DFT results

formula, space group, case, method, remark, result
Rh2TaV5, #115, (001) plane strained biaxially by -1%, r²SCAN, -, cell length a 4.759 Å; c-axis lattice parameter 4.902 Å; ρ 9.594 g/cm^3; mean nearest-neighbour (NN) spacing 2.464 Å; minimum first-shell coordination distance d_min of Rh 2.659 Å; distance from Rh to its farthest first-shell neighbor 2.766 Å
Mg4HgS4Te, Cm, -, MACE-MPA-0 (machine-learned potential), -, lowest optical phonon frequency at Γ (imaginary shown as negative) 31.01 1/cm
Nb2SSiTe, #156, -, RPA@r²SCAN, -, enthalpy of formation -0.6 eV/atom
In3Ga3Se4Te2, -, sheet, r²SCAN, -, enthalpy of formation -0.6 eV/atom
CdGaGd, #194, -, GGA-PBEsol, -, enthalpy of formation -0.5 eV/atom
AlAuSe4Sn, #5, "chemically ordered, C2", SevenNet-0 (machine-learned potential), -, enthalpy of formation -0.5 eV/atom
C12H10AgN12, #2, -, rVV10, -, enthalpy of formation 0.1 eV/atom
Al5Co4Zr, #123, -, GGA-PBEsol, -, "near-Fermi-level density of states (DOS, window half-width ≈ 0.2 eV) 0.465 states/eV per atom"
C2SiTi6, #174, -, LDA, -, "near-Fermi-level density of states (DOS, window half-width ≈ 0.2 eV) 0.546 states/eV per atom"
AuCu3DyIn, #160, -, HSE, doubtful, "near-Fermi-level density of states (DOS, window half-width ≈ 0.2 eV) 0.054 states/eV per atom"
CrZn6Ga6, C2/m, -, PBEsol+SOC, -, "near-Fermi-level density of states (DOS, window half-width ≈ 0.4 eV) 0.402 states/eV per atom; largest local spin magnetic moment μ_spin 2.593 Bohr magnetons; largest orbital moment magnitude on any atom 0.022 Bohr magnetons"
CdSbSc2Ti2, #107, -, BLYP, doubtful: it includes the strain energy of another functional's geometry, enthalpy of formation -0.3 eV/atom